First-principles data

| Formula | Case | Theory | Remark | Binding energy (positive if bound) relative to interstitial H 6.8 Å into the Si (Fermi level at the VBM of Si0.75Ge0.25) [eV] | Binding energy (positive if bound) relative to interstitial H 6.8 Å into the Si (Fermi level at mid-gap of Si0.75Ge0.25) [eV] | Binding energy (positive if bound) relative to interstitial H 6.8 Å into the Si (Fermi level at the CBM of Si0.75Ge0.25) [eV] |
|---|---|---|---|---|---|---|
| S on Si's site with added H near the interface of pseudomorphic Si0.75Ge0.25 on Si(001) | 3.4 Å into the Si from interface 1 | HSE06 | one site in one model; not checked against measurements | 1.18 | 1.87 | 1.41 |